Sc₃Cu₆Ga₅ [Immm, #71] / r2SCAN / 3d orbital population per Sc atom (occupied states) 1.9 / scandium 3d band centre (filled states only, Fermi level at zero) -1.97 eV / 3d orbital population per Cu atom (occupied states) 9.7 / copper 3d band centre (filled states only, Fermi level at zero) -3.45 eV / 4s orbital population per Ga atom (occupied states) 1.2 / gallium 4s band centre (filled states only, Fermi level at zero) -6.98 eV
Rb2KSbCl6 [P21/c] / r²SCAN+rVV10 / 5p orbital population per Sb atom (occupied states) 1.9 / 3p orbital population per Cl atom (occupied states) 5.6 / band center ε_3p − E_VBM of occupied Cl states -2.07 eV
Y₄MnSn₈ [Pmm2, #25] / r2SCAN / 4d orbital population per Y atom (occupied states) 2.2 / yttrium 4d band centre (filled states only, Fermi level at zero) -2.18 eV / 3d orbital population per Mn atom (occupied states) 5.7 / manganese 3d band centre (filled states only, Fermi level at zero) -3.15 eV / 5s orbital population per Sn atom (occupied states) 1.4 / tin 5s band centre (filled states only, Fermi level at zero) -7.41 eV
Sc2AgAu [Fm-3m] / r2SCAN / 3d orbital population per Sc atom (occupied states) 1.9 / scandium 3d band centre (filled states only, Fermi level at zero) -2.12 eV / 4d orbital population per Ag atom (occupied states) 9.7 / silver 4d band centre (filled states only, Fermi level at zero) -5.43 eV / 5d orbital population per Au atom (occupied states) 9.6 / gold 5d band centre (filled states only, Fermi level at zero) -5.20 eV
Ba₂Pt₆GaB [R3̄m, #166] / r2SCAN / 5p orbital population per Ba atom (occupied states) 6.0 / barium 5p band centre (filled states only, Fermi level at zero) -12.95 eV / 5d orbital population per Pt atom (occupied states) 9.1 / platinum 5d band centre (filled states only, Fermi level at zero) -2.98 eV / 4s orbital population per Ga atom (occupied states) 1.3 / gallium 4s band centre (filled states only, Fermi level at zero) -6.99 eV
Ni₈Si₂As [Immm, #71] / r2SCAN / 4p orbital population per As atom (occupied states) 3.8 / arsenic 4p band centre (filled states only, Fermi level at zero) -5.75 eV
ScMnCoB₂ [I4̄m2, #119] / r2SCAN / 2p orbital population per B atom (occupied states) 2.7 / boron 2p band centre (filled states only, Fermi level at zero) -3.53 eV
GdNi₁₂B₆ [Cmc2₁, #36] / r2SCAN / 2p orbital population per B atom (occupied states) 2.7 / boron 2p band centre (filled states only, Fermi level at zero) -4.61 eV
LaFeBN [P4/nmm, #129] / r2SCAN / 5d orbital population per La atom (occupied states) 1.7 / lanthanum 5d band centre (filled states only, Fermi level at zero) -3.20 eV / 4f orbital population per La atom (occupied states) 0.2 / lanthanum 4f band centre (filled states only, Fermi level at zero) -2.41 eV / 3d orbital population per Fe atom (occupied states) 6.7 / iron 3d band centre (filled states only, Fermi level at zero) -2.16 eV
Sn₅Te₆ [C2/m, #12] / r²SCAN+rVV10 / 5s orbital population per Sn atom (occupied states) 1.8 / tin 5s band centre (filled states only, Fermi level at zero) -6.37 eV / 5p orbital population per Sn atom (occupied states) 2.1 / 5s orbital population per Te atom (occupied states) 1.8 / tellurium 5s band centre (filled states only, Fermi level at zero) -11.22 eV / 5p orbital population per Te atom (occupied states) 4.3
K₃FeSe₃ [P2₁/c, #14] / r²SCAN+rVV10 / 3p orbital population per K atom (occupied states) 6.0 / band center ε_3p − E_VBM of occupied K states -13.51 eV / 3d orbital population per Fe atom (occupied states) 6.3 / band center ε_3d − E_VBM of occupied Fe states -3.55 eV / 4p orbital population per Se atom (occupied states) 5.1 / band center ε_4p − E_VBM of occupied Se states -1.49 eV
Mg₃Ag [P6₃cm, #185] / r2SCAN / 4d orbital population per Ag atom (occupied states) 9.9 / silver 4d band centre (filled states only, Fermi level at zero) -5.49 eV
Ba₂Ni₂Ga [R3̄m, #166] / r²SCAN+rVV10 / 4p orbital population per Ga atom (occupied states) 2.9 / gallium 4p band centre (filled states only, Fermi level at zero) -2.71 eV
K₂MgPd₂O₆ [C2/m, #12] / r2SCAN / 3p orbital population per K atom (occupied states) 5.9 / band center ε_3p − E_VBM of occupied K states -12.52 eV / 4d orbital population per Pd atom (occupied states) 7.9 / band center ε_4d − E_VBM of occupied Pd states -3.40 eV / 2p orbital population per O atom (occupied states) 5.0 / band center ε_2p − E_VBM of occupied O states -2.51 eV
C₁₄H₃₂N₆ [P1̄, #2] / r²SCAN+rVV10 / 2p orbital population per C atom (occupied states) 2.9 / band center ε_2p − E_VBM of occupied C states -5.75 eV / 1s orbital population per H atom (occupied states) 0.7 / band center ε_1s − E_VBM of occupied H states -5.77 eV / 2p orbital population per N atom (occupied states) 3.7 / band center ε_2p − E_VBM of occupied N states -4.32 eV
Mn₂CrGa [P4/mmm, #123] / r2SCAN / 4p orbital population per Ga atom (occupied states) 2.8 / gallium 4p band centre (filled states only, Fermi level at zero) -3.73 eV
MnPd₆Zn₃ [P2₁/m, #11] / r2SCAN / 3d orbital population per Mn atom (occupied states) 5.4 / manganese 3d band centre (filled states only, Fermi level at zero) -3.27 eV / 4d orbital population per Pd atom (occupied states) 9.5 / palladium 4d band centre (filled states only, Fermi level at zero) -2.91 eV / 3d orbital population per Zn atom (occupied states) 10 / zinc 3d band centre (filled states only, Fermi level at zero) -7.25 eV
Fr2ZnFe(CN)6 [Fm-3m] / r2SCAN / 2p orbital population per N atom (occupied states) 3.8 / band center ε_2p − E_VBM of occupied N states -3.74 eV
Pt4InB [C2/c] / r2SCAN / 5d orbital population per Pt atom (occupied states) 9.0 / platinum 5d band centre (filled states only, Fermi level at zero) -3.42 eV / 5s orbital population per In atom (occupied states) 1.1 / indium 5s band centre (filled states only, Fermi level at zero) -6.85 eV / 5p orbital population per In atom (occupied states) 2.1 / indium 5p band centre (filled states only, Fermi level at zero) -4.37 eV
Ra₂BiIrO₆ [Fm3̄m, #225] / r2SCAN / 2p orbital population per O atom (occupied states) 5.1 / oxygen 2p band centre (filled states only, Fermi level at zero) -3.60 eV
Ac₂Au₃Al₄Sn [P4̄m2, #115] / r2SCAN / 3p orbital population per Al atom (occupied states) 2.2 / aluminum 3p band centre (filled states only, Fermi level at zero) -3.29 eV / 5s orbital population per Sn atom (occupied states) 1.2 / tin 5s band centre (filled states only, Fermi level at zero) -8.03 eV / 5p orbital population per Sn atom (occupied states) 2.7 / tin 5p band centre (filled states only, Fermi level at zero) -3.70 eV
In₄AsS₃ [I4/mmm, #139] / r2SCAN / 5s orbital population per In atom (occupied states) 1.3 / indium 5s band centre (filled states only, Fermi level at zero) -4.95 eV / 5p orbital population per In atom (occupied states) 1.4 / 4s orbital population per As atom (occupied states) 1.6 / arsenic 4s band centre (filled states only, Fermi level at zero) -11.17 eV / 4p orbital population per As atom (occupied states) 3.7
C8H7N3OS [P21/c] / r²SCAN+rVV10 / 2p orbital population per C atom (occupied states) 2.5 / band center ε_2p − E_VBM of occupied C states -5.65 eV / 1s orbital population per H atom (occupied states) 0.6 / band center ε_1s − E_VBM of occupied H states -5.90 eV / 2p orbital population per O atom (occupied states) 4.6 / band center ε_2p − E_VBM of occupied O states -3.78 eV
Mg₈Pt [I4/mmm, #139] / r2SCAN / 5d orbital population per Pt atom (occupied states) 9.5 / platinum 5d band centre (filled states only, Fermi level at zero) -3.29 eV
WMo₆Cr [P4/mmm, #123] / r2SCAN / 5d orbital population per W atom (occupied states) 4.8 / tungsten 5d band centre (filled states only, Fermi level at zero) -3.07 eV / 4d orbital population per Mo atom (occupied states) 5.2 / molybdenum 4d band centre (filled states only, Fermi level at zero) -2.96 eV / 3d orbital population per Cr atom (occupied states) 5.0 / chromium 3d band centre (filled states only, Fermi level at zero) -2.24 eV
CrVSe₅ [P2₁/m, #11] / r²SCAN+rVV10 / 3d orbital population per Cr atom (occupied states) 4.8 / chromium 3d band centre (filled states only, Fermi level at zero) -1.99 eV / 3d orbital population per V atom (occupied states) 3.8 / vanadium 3d band centre (filled states only, Fermi level at zero) -2.09 eV / 4p orbital population per Se atom (occupied states) 4.3 / selenium 4p band centre (filled states only, Fermi level at zero) -3.18 eV
C4H10N16O8 [P-1] / r²SCAN+rVV10 / 2p orbital population per N atom (occupied states) 3.0 / band center ε_2p − E_VBM of occupied N states -5.55 eV
Sr₂CuSn₆ [Amm2, #38] / r2SCAN / 3d orbital population per Cu atom (occupied states) 9.7 / copper 3d band centre (filled states only, Fermi level at zero) -3.51 eV / 5s orbital population per Sn atom (occupied states) 1.5 / tin 5s band centre (filled states only, Fermi level at zero) -7.17 eV / 5p orbital population per Sn atom (occupied states) 2.9 / tin 5p band centre (filled states only, Fermi level at zero) -2.47 eV
Ba₂RhZn₂ [C2/m, #12] / r2SCAN / 5p orbital population per Ba atom (occupied states) 6.0 / barium 5p band centre (filled states only, Fermi level at zero) -13.95 eV / 4d orbital population per Rh atom (occupied states) 9.0 / rhodium 4d band centre (filled states only, Fermi level at zero) -1.78 eV / 3d orbital population per Zn atom (occupied states) 10 / zinc 3d band centre (filled states only, Fermi level at zero) -7.30 eV
CsAcPo₂ [R3̄m, #166] / r²SCAN+rVV10 / 6p orbital population per Po atom (occupied states) 4.7 / band center ε_6p − E_VBM of occupied Po states -1.07 eV
Rb₃BrF₂ [Immm, #71] / r²SCAN+rVV10 / 4p orbital population per Rb atom (occupied states) 6.0 / band center ε_4p − E_VBM of occupied Rb states -8.25 eV / 4p orbital population per Br atom (occupied states) 5.8 / band center ε_4p − E_VBM of occupied Br states -0.40 eV / 2p orbital population per F atom (occupied states) 5.9 / band center ε_2p − E_VBM of occupied F states -0.98 eV
Sr2MgPd4Ga3 [P-4m2] / r2SCAN / 4d orbital population per Pd atom (occupied states) 9.4 / palladium 4d band centre (filled states only, Fermi level at zero) -3.33 eV / 4s orbital population per Ga atom (occupied states) 1.4 / gallium 4s band centre (filled states only, Fermi level at zero) -6.48 eV / 4p orbital population per Ga atom (occupied states) 2.4 / gallium 4p band centre (filled states only, Fermi level at zero) -2.62 eV